{"compound": "zinc blende indium phosphide", "space_group": "F-43m", "system": "interstitial Sb (Sb_{i}) diffusion, path: the lowest for long-range travel, charge +3", "method": "GGA-PBEsol", "remark": "a rival form or path lies close; the same calculation in r2SCAN missed its lab check", "migration volume (positive if pressure raises the barrier) [Å3]": -3.6, "strain derivative of the migration barrier for biaxial strain in the (001) plane (tensile positive), minimum over orientations [meV/%]": -1, "strain derivative of the migration barrier for biaxial strain in the (001) plane (tensile positive), maximum over orientations [meV/%]": 42, "minimum strain derivative of the migration barrier over orientations, uniaxial stress along [110] (tensile strain positive) [meV/%]": -37, "largest (most positive) strain coefficient of the migration energy among orientations, under uniaxial tension along [110] [meV/%]": 44}
{"compound": "monoclinic gallium oxide", "system": "Mg_{Ga}–F_{O}, charge +1, spin 1/2, on the O site with 3 Ga at a mean 1.91 Å and the Ga site with 6 O at a mean 2.00 Å, about C1 symmetry, nucleus: O with 3 Ga at 1.84 to 1.97 Å, 3.04 Å from the atom with the most spin", "method": "HSE06", "local p-channel spin population (PAW-sphere projection) [electrons]": 0.019}
{"compound": "outward carbon transport at the (0001)-oriented titanium surface", "system": "1.9 C atoms/nm², from its most stable site 2.15 to 4.3 Å deep to that up to 2.15 Å deep", "method": "r2SCAN+rVV10 on rescaled rev-vdW-DF2 geometries", "remark": "the same calculation in rev-vdW-DF2 missed its lab check; magnetic, but relaxed without spin; a whole plane shifted sideways, so it may depend on the slab's size", "overall energy barrier without zero-point correction [eV]": 1.87}
{"compound": "zinc blende gallium arsenide", "space_group": "F-43m", "system": "Zn_{Ga}–S_{As}, charge 0", "method": "r²SCAN", "remark": "such values missed their lab check, which had only other elements; one k-point can split like atoms by about 0.3 eV", "initial-state chemical shift of the Ga 2p binding energy with respect to the defect-free host, averaged over 3 atoms located 3.1 Å from the center of the defect [eV]": 0.46, "initial-state chemical shift of the Ga 2p binding energy with respect to the defect-free host, averaged over 2 atoms located 4.2 Å from the center of the defect [eV]": -0.10}
{"compound": "initially clean amorphous InGaZnO4 in which O is replaced by 2 F, 0.9 per square nanometre", "system": "recoil ejection of F from the surface, kick along the outward normal to the F atom, which has 1 F-In and 1 F-Ga bonds to the surface and is outermost, 1.16 nm² cell at 0 K, one trajectory after a recoil of 6.613 eV", "method": "r2SCAN molecular dynamics", "remark": "a learned potential made the glass", "force pulling the F atom back toward the surface at 6.74 fs [eV/Å]": 2.87, "force pulling the F atom back toward the surface at 14.35 fs [eV/Å]": 2.76, "force pulling the F atom back toward the surface at 21.78 fs [eV/Å]": 2.18, "force pulling the F atom back toward the surface at 32.32 fs [eV/Å]": 1.34, "force pulling the F atom back toward the surface at 44.68 fs [eV/Å]": 0.73, "force pulling the F atom back toward the surface at 58.57 fs [eV/Å]": 0.43}
{"compound": "the reactant complex of the gas-phase protolysis RhCl3 + PH3 → Rh(PH2)Cl2 + HCl", "system": "singlet", "method": "ωB97X-D3(BJ)", "r_Rh–Cl (bond cleaved in the reaction) [Å]": 2.27, "Rh-Cl Mayer bond order (bond broken by the reaction)": 0.90, "r_H–P (bond cleaved in the reaction) [Å]": 1.40, "H-P Mayer bond order (bond broken by the reaction)": 0.94, "Rh–P distance (bond formed in the reaction) [Å]": 2.14, "Mayer bond order (MBO) of the Rh–P bond created during the reaction": 1.13}
{"compound": "HZO", "space_group": "P-1", "system": "Re_{Zr}, an ordered alloy", "method": "HSE06", "nearest-neighbour Re–O distance, charge state -4 [Å]": 2.00, "off-centre displacement of the Re atom at charge -4 [Å]": 0.56, "nearest-neighbour Re–O distance, charge state -5 [Å]": 2.06, "off-centre displacement of the Re atom at charge -5 [Å]": 0.62}
{"compound": "bare rutile TiO2(110)", "system": "ordered monolayer of the alcohol C12H26O (R-OH → RO* + H*, R = dodecyl, H* on a surface anion), 3.49 molecules per nm², 2 per cell", "method": "optB88-vdW on rev-vdW-DF2 geometries", "remark": "not checked against measurements; sensitive to the slab's thickness; protons moved, so the layer isn't quite the equation's product", "grafting energy per molecule from the vapour onto the ungrafted surface (favourable when negative) [eV]": -2.61}
{"compound": "bare monoclinic HfO2(001)", "system": "etch step *HfF3 + HF(g) → *HfF3-F + H (on 1 OH), where F is shared with Hf (HF splitting its H-F bond; once the site has reacted with 3 HF), 1.06 nm² cell", "method": "r2SCAN+rVV10", "remark": "not checked against measurements; the surface is metastable, as it has a lower form", "energy of adsorption before the reaction step (negative if bound) [eV]": -0.67, "reaction energy from the separated reactants to the product [eV]": -1.44}
{"compound": "gaseous TaCl2", "system": "name: tantalum dichloride", "method": "binary-encounter-Bethe (BEB) theory on G0W0 levels//ωB97X-D3(BJ)", "remark": "not checked against measurements; a ground state's spin is unsure", "electron-impact total ionization cross section (TICS) at 10 eV [Å²]": 0.484, "electron-impact total ionization cross section (TICS) at 12 eV [Å²]": 1.07, "electron-impact total ionization cross section (TICS) at 15 eV [Å²]": 3.01, "electron-impact total ionization cross section (TICS) at 20 eV [Å²]": 6.14, "electron-impact total ionization cross section (TICS) at 30 eV [Å²]": 9.78, "electron-impact total ionization cross section (TICS) at 50 eV [Å²]": 12.2}
{"compound": "a-In-Zn-O (cation ratio In:Zn = 1:3)", "system": "O atom (bonded to 2 In and 2 Zn; 3.22 Å from the defect) at interstitial H (charge +1; as a hydroxyl; nearest metals Zn at 2.4 Å, Zn at 2.4 Å, Zn at 2.6 Å, In at 2.6 Å and In at 2.9 Å)", "method": "HSE06 on r2SCAN geometries", "remark": "such values missed their lab check; a learned potential made the glass", "¹⁷O quadrupole coupling C_Q (eQV_zz/h) [MHz]": -2.49}
{"compound": "alpha-quartz silica", "space_group": "P3221", "system": "Li_{i}–Ge_{Si}, charge 0, spin 1/2, about C1 symmetry, nucleus: O with 1 Si at 1.60 Å and 1 Ge at 1.81 Å, 1.81 Å from the atom with the most spin", "method": "HSE06", "remark": "this charge is never the stable one", "local p-channel spin population (PAW-sphere projection) [electrons]": 0.131}